Simulation summary

crystal	symmetry	system	functional	remark	result	observed
Rb4Ti2NH2OF15	P1	-	r2SCAN	-	net magnetic moment 0.00 μB/atom	-
Cu2La2O5	Pbam	-	r2SCAN+U, by a search for non-collinear orders	-	net moment with spins free to turn 0.00 μB per formula unit	-
Nb2MgO6	P212121	nonmagnetic calculation	r2SCAN	-	density 5.08 g/cm³; cohesive energy 6.47 eV/atom	Nb2MgO6 (magnocolumbite, Pbcn): density 4.99 g/cm³
IrO7N2	P1	-	r2SCAN+rVV10	-	volume 14.2 Å³/atom	-
CdLi2Ge	Fm-3m	-	r2SCAN	-	density 5.08 g/cm³; energy above competing phases 77 meV/atom; cohesive energy 2.28 eV/atom; states at Fermi level 0.32 per eV per atom	-
CdAs2	I4122	-	the RPA on a reaction (on r2SCAN's orbitals)	-	energy to give off solid Cd by the RPA 0.34 eV per Cd atom	-
GaMn	P21	(100)-oriented surface	r2SCAN	-	surface energy 1.09 J/m2	-
Sn2Bi4Te9	C2/m	nonmagnetic calculation	r2SCAN+rVV10	-	volume 34.0 Å³/atom	-
Sc2RhO5	P2/c	-	r2SCAN	-	net magnetic moment 0.00 μB/atom	-
CaGeP	P21/m	-	r2SCAN	-	net magnetic moment 0.00 μB/atom	-
GaCu3O6	Ibca	-	r2SCAN+U	-	theoretical least direct gap 0.41 eV	-
Hg3Cd4Te6I2	Cm	(010) surface	r2SCAN+rVV10	-	ionization energy 5.49 eV	-
LaCo2	P4332	-	a learned potential, on a structure that the potential relaxed and DFT didn't	-	volume by a learned potential, on a structure that it relaxed and DFT didn't 18.92 Å³ per atom; formation energy by a learned potential, on a structure that it relaxed and DFT didn't 0.026 eV per atom; energy above rivals by a learned potential, on a structure that it relaxed and DFT didn't 71 meV per atom	-
CrMn3Te6	P-31c	(11-20)-oriented surface	r2SCAN	-	surface energy 0.40 J/m2	-
Rb3SbTe4	R3c	nonmagnetic calculation	r2SCAN+rVV10	-	volume 41.6 Å³/atom	-
MgNiH3	Pm-3m	-	r2SCAN	-	density 3.92 g/cm³; energy above competing phases 34 meV/atom; cohesive energy 2.86 eV/atom; states at Fermi level 0.12 per eV per atom	-
GaSe	P21/c	(111)-oriented surface	r2SCAN+rVV10	-	surface energy 0.44 J/m2	-
CoLi2N	P-3m1	-	r2SCAN	-	shear modulus 45 GPa; Young's modulus 112 GPa	-
Sc4BN5	P21	-	r2SCAN	-	volume 10.7 Å³/atom	-
VAg3O4	Pnma	-	HSE06	-	net magnetic moment 0.00 μB/atom	-
HfLaO	Pbcm	-	r2SCAN	-	net magnetic moment 0.00 μB/atom	-
Ag2OF	Pmma	-	r2SCAN	-	formation energy -0.61 eV/atom	-
SnMn4Te2	I4/mmm	-	HSE06	-	theoretical band gap 1.17 eV	-
Pd2NbYSe5	P3	-	r2SCAN+rVV10	-	volume 22.6 Å³/atom	-
AuBiOF2	P21/m	nonmagnetic calculation	r2SCAN+rVV10	-	theoretical least direct gap 1.89 eV	-
Zr3S	Cm	(10-1)-oriented surface	r2SCAN	-	surface energy 1.13 J/m2	-
K2AuBi	Cmcm	-	r2SCAN+rVV10	-	net magnetic moment 0.00 μB/atom	-
MoCrO4	Cmmm	-	r2SCAN+U	-	shear modulus 122 GPa; Young's modulus 312 GPa	-
FeLi2F4	C2/m	-	r2SCAN+U	-	bulk modulus 45 GPa	-
Al2CoMn	I4/mmm	-	r2SCAN	-	net magnetic moment 0.00 μB/atom	-
Sn3Pd11Ni2	P4/mmm	-	PBEsol	the magnetic order is undecided	largest atomic moment 0.78 μB; magnetisation 0.00 T; size of the spin polarisation at Fermi level 0.00 %; lead of parallel spins over the best other order 0.0 meV per magnetic atom	-
Cu2NiO4	C2/c	-	r2SCAN+U	-	bulk modulus 147 GPa	-